[transition-state theory on r²SCAN+rVV10] amorphous SiO2 with 4.1 OH per nm², reaction [C2H3O2]* + CoCp2 → C5H5* + [C2H3O2]Co(C5H5) (CoCp2 = bis(cyclopentadienyl)cobalt) at a full inhibitor layer of acetic acid (bound by AcOH + OH* → C2H3O2* + H2O; 3.4 per nm²), less one molecule per cell,, 1.45 nm² cell, gas at 10 Pa (remark: not checked against measurements; a higher saddle may lie on the way; from a constrained structure, not a true saddle; one patch of a glass that a learned potential made; the slab has a lower form; with estimated vibrations): log₁₀ of the net reaction rate per surface site (s⁻¹) at 150 °C, side reactions ignored = -19.8, log₁₀ of the net reaction rate per surface site (s⁻¹) at 250 °C, side reactions ignored = -16.3, log₁₀ of the net reaction rate per surface site (s⁻¹) at 350 °C, side reactions ignored = -13.8
[B3LYP-D4/C-PCM] third transition state in the aqueous cleavage of the Si-O bond of Si(OH)2F-OSi(OH)3 (a cluster model of SiO2) by water (helped by acetic acid), 3 further explicit waters, etchant at 1 mol/L, associative path; at this point: Si-O breaks: distance between the central Si and the leaving O = 2.302 Å, modulus of the imaginary frequency ω_i = 91 cm-1
[HISS] O-site Cl dopant in low-density a-InGaZnO₄ (5.24 g/cc), site: O, original coordination: 2 Ga (1.81, 1.86 Å) + 1 Zn (2.00 Å), Fermi level: CBM, reference states: ½Cl₂ and ½O₂ (remark: a learned potential made the glass; not checked against measurements; one site in one model): ΔE_f (charge +1) = 2.11 eV
[optB88-vdW//rev-vdW-DF2] W₁₇O₄₇ [P2/m, #10] (remark: not checked against measurements; its phonons are doubtful; open d shells are described poorly without a U): Δ_fH at T = 298 K, harmonic, referenced to W(s) + O₂(g) at p(O₂) = 1 bar = -2.362 eV per atom